Calculated properties

methylated amorphous SiO2 (a model of SiOCH), with 2.8 Si-CH3 and 1.4 OH per nm², reaction OH* + triazole → C2H2N3* + H2O (triazole = 1,2,4-triazole), 1.45 nm² cell by r2SCAN+rVV10 (remark: this method missed its lab check on barriers; one patch of a glass that a learned potential made; the slab may have a lower form) -> activation barrier (from the adsorbed state) 1.41 eV, transition-state energy (relative to the separated reactants) 0.42 eV
Cl-terminated Si(100)-(2×1), one Cl per dimer atom, etch step (*Si)2(*SiCl)SiCl + HCl(g) → (*Si)(*SiCl)SiCl2 + *SiH (HCl breaking the Si-Si back bond), 1.18 nm² cell by r2SCAN+rVV10 (remark: this method missed its lab check on barriers) -> activation barrier (from the adsorbed state) 1.65 eV, transition-state energy (relative to the separated reactants) 1.49 eV, reverse barrier 1.36 eV, overall barrier (largest rise from any state to a later one) 1.65 eV
β-Si<sub>3</sub>N<sub>4</sub>(0001) surface with 6.0 NH<sub>2</sub> groups and 6.0 NH groups per nm², etch step (*N)2(*NH)TiF + HF(g) + H2O(g) → (*N)2TiF2···*NH2 + H2O(g) (HF adding across the Ti-N back bond (to *NH), with H2O as the proton's relay; Ti in place of the reacting Si atom), 1.50 nm² cell by HSE06-D3(BJ)//r2SCAN+rVV10 (remark: r2SCAN+rVV10 missed its lab check on barriers; a lower path may exist) -> activation barrier (from the adsorbed state) 0.91 eV, transition-state energy (relative to the separated reactants) -0.32 eV, reverse barrier (from the adsorbed products) 0.82 eV
otherwise hydrogen-covered silicon (001)-(2×1) surface, reaction Si3H8(g) → SiH(SiH3)2* + H* (dissociative adsorption) at the two atoms of one dimer (bare Ge and bare Ge), 2.36 nm² cell by HSE06-D3(BJ)//r2SCAN+rVV10 (remark: r2SCAN+rVV10 missed its lab check on barriers) -> activation barrier (from the adsorbed state) 0.49 eV, transition-state energy (relative to the separated reactants) -0.25 eV, reverse barrier 2.09 eV, overall barrier (largest rise from any state to a later one) 0.49 eV